[PBEsol] zb-Ga0.75Sc0.25N:La with La on 8.33% of cation sites, stress-free, one quasi-random Ga32Sc12La4N48 cell (remark: not checked against measurements): relative energy with respect to the wurtzite phase = 56.2 meV per formula unit
[rev-vdW-DF2] interstitial Si inside the layer in free-standing monolayer 2H-MoTe2 (remark: such values missed their lab check): donor level (0/1+) above Ev = -0.21 eV, donor level (0/1+) below Ec = 1.31 eV, vacuum-referenced (+1/0) charge transition level = -5.29 eV
[r2SCAN] Mo in #229, Mn replacing Mo at the coherent twin interface with (112) twin plane (remark: not checked against measurements): segregation energy at the site closest to the fault plane (negative = bound) = -0.087 eV, E_seg at the most stable site near the fault, negative for binding = -0.136 eV
[PBEsol + Landauer transport] Zn at the Σ5 [001] symmetric tilt grain boundary with (210) boundary plane in fcc Rh, substituting for Rh, 1.24 solute atoms per nm² (remark: the same calculation in r2SCAN missed its lab check on pure metals' clean boundaries; may not be converged): excess specific resistance relative to the clean boundary = 0.069 fΩ m², specific resistance = 0.387 fΩ m², mean probability of electron backscattering at the interface = 47.5 %, area-normalized Landauer conductance = 1.229 ×10¹⁵ S/m²
[HSE06 ΔSCF on r²SCAN geometries] In-Ga-Zn oxide (amorphous, 5:1:6 metal atomic ratio), O atom (neighbours Zn at 1.91 Å (which has 3 O), Zn at 1.97 Å (4 O), Zn at 2.03 Å (4 O), Zn at 2.07 Å (4 O); 2.57 Å from the defect) at an O vacancy holding one H (charge -1; as H on metal; the missing O was bonded to 1 In, 1 Ga and 2 Zn; nearest metals Zn at 2.0 Å, In at 2.1 Å, Zn at 2.3 Å, Ga at 2.4 Å and Zn at 2.9 Å) (remark: not checked against measurements; a learned potential made the glass; it may ionize in a larger cell; metals trap two of the electrons, and in HSE06 such forms are almost never as stable as charge +1; without the cell's charged background, about 0.2 eV higher per unit of positive charge): O 1s core-level shift (CLS) from the mean O binding energy in the pristine film = 0.53 eV
[BEEF-vdW on rev-vdW-DF2 geometries] bare W(110), ordered monolayer of the carboxylic acid C9H18O2 (R-COOH → RCOO* + ½ H2, R = octyl), 3.54 molecules per nm², 1 per cell (remark: not checked against measurements; a carboxylate has bent over, and binds through its carbon too): grafting energy per molecule from the vapour onto the ungrafted surface (favourable when negative) = -2.21 eV
[PBE0-D3(BJ)/SMD//B3LYP-D4] the aqueous cleavage of the Si-N bond of Si(NHSiH3)(NH2)2-NHSiH3 (a cluster model of silicon nitride) by F⁻, 3 further explicit waters, etchant at 1 mol/L, associative path (remark: this method missed its lab check; in ωB97M-V/SMD it lies below a neighboring minimum, so is no barrier from that side): ΔG‡(TS2, H transfer) measured from the separated reactants at 25 °C = 66.2 kJ mol⁻¹
[PBEsol] defect-pyrochlore AgNbO3, stress-free (remark: not checked against measurements; functionals give different forms of the defect-pyrochlore cell; the defect-pyrochlore cell's phonons weren't tested): total energy with respect to the perovskite phase = 218.9 meV per formula unit
[r2SCAN] polar Pca2₁ Hf0.5Zr0.5O2 containing Al on 6.25% of cation sites together with compensating O-site vacancies on 1.56% of O sites, (111) film at -1% biaxial strain, one quasi-random Hf15Zr15Al2O63 cell, uniform polarization reversal with the polar and spacer layers swapping roles (remark: not checked against measurements): ferroelectric switching barrier = 30.8 meV per formula unit, energy of the switched state relative to the initial state, with the dopant sites unchanged = 15.9 meV per formula unit, Psp (half the switching charge along c) = 39.5 μC/cm²
[optB88-vdW//rev-vdW-DF2] CH3CHC surface species on a TaSi2(10-12) slab with silicon termination (remark: the same calculation in rev-vdW-DF2 missed its lab check): formation energy w.r.t. CH4(g) + H2(g) = 2.24 eV
[r²SCAN+rVV10] HfF4/hydroxylated m-ZrO2(-111), bridging OH density 4.5 nm⁻², coverage 0.75 per nm², intact (remark: a bond of the surface opens): deformation energy of the surface = 1.19 eV, ΔE_def of the adsorbate = 1.63 eV, interaction energy of the deformed adsorbate and surface = -6.59 eV, Ec^nl contribution to E_ads = -0.37 eV, ΔE_ZPE on adsorption = 0.04 eV, top harmonic vibrational wavenumber of the adsorbate = 629 cm-1
[r2SCAN] In-Ga-Zn oxide (amorphous, 1:1:2 metal atomic ratio), O atom (bonded to 2 In and 2 Zn; 2.50 Å from the defect) at interstitial H (charge -1; as H on metal; nearest metals Zn at 1.7 Å, In at 1.9 Å, Zn at 2.3 Å, Zn at 2.9 Å and Ga at 3.1 Å) (remark: not checked against measurements; a learned potential made the glass; usually not the lowest form at this charge; includes a lasting rearrangement of the glass; without the cell's charged background, about 0.2 eV higher per unit of positive charge; with the core hole its sign may differ): initial-state O 1s core-level shift (CLS) from the mean O binding energy in the defect-free film = -0.28 eV, initial-state O 1s core-level shift (CLS) from the same atom's binding energy in the pristine structure = -0.30 eV